When the etch step (*N)(*O)2SiF + HF(g) → (*N)(*O)SiF2 + *OH (HF breaking the Si-O back bond) on amorphous Si2N2O with 1.7 NH2, 3.4 OH and 3.4 NH per nm² (at the Si that starts bonded to F at 1.59, O at 1.62, O at 1.62 and N at 1.70 Å, whose 1.62 Å bond breaks, 1.18 nm² cell) is calculated with r2SCAN+rVV10 (remark: one patch of a glass that a learned potential made; one site of one small amorphous model; the surface is metastable, as it has a lower form), the Si-F distance at the transition state (a bond that the reaction forms) is 2.12 Å, the O-H distance at the transition state (a bond that the reaction forms) is 1.05 Å, the scissile F–H bond length in the transition structure is 1.40 angstrom, the scissile Si–O bond length in the transition structure is 1.73 angstrom and the lower limit on the imaginary-mode frequency νi at the saddle point is 397 cm⁻¹.

We ran r2SCAN+rVV10 on the etch step (*Si)2(*SiH)Si• + CH2F2(g) → (*Si)2(*SiH)SiF + CH2F(g) (the dangling bond taking F from CH2F2) on Si(100)-(2×1), with one H on each dimer atom (1.18 nm² cell) and found that its Si-F distance at the transition state (a bond that the reaction forms) is 2.01 Å, its scissile F–C bond length in the transition structure is 1.69 angstrom and its lower limit on the imaginary-mode frequency νi at the saddle point is 720 cm⁻¹.

When the etch step (*O)3SiF + HF(g) → (*O)2SiF2 + *OH (HF breaking the Si-O back bond) on (101) face of α-cristobalite SiO2 carrying 4.9 NH2 per nm² (1.63 nm² cell) is calculated with r2SCAN+rVV10 (remark: the surface is metastable, as it has a lower form), the Si-F distance at the transition state (a bond that the reaction forms) is 1.91 Å, the O-H distance at the transition state (a bond that the reaction forms) is 1.12 Å, the scissile F–H bond length in the transition structure is 1.26 angstrom, the scissile Si–O bond length in the transition structure is 1.75 angstrom and the lower limit on the imaginary-mode frequency νi at the saddle point is 558 cm⁻¹.